Computed values

According to GGA-PBEsol, Hg2PbBi5 in Cm has a mean distance between the lead site and the 8 closest atoms of 3.351 Å.